| compound | space group | system | method | result |
|---|---|---|---|---|
| YInBr₆ | #5 | - | MACE-MPA-0+D3(BJ) (machine-learned potential) | energy of formation -1.68 eV per atom |
| In₆P₃AsSb₂ | #156 | -1.5% [1-100] uniaxial strain | r2SCAN+D3(BJ)-ATM+SOC | volume 28.7 Å³ per atom |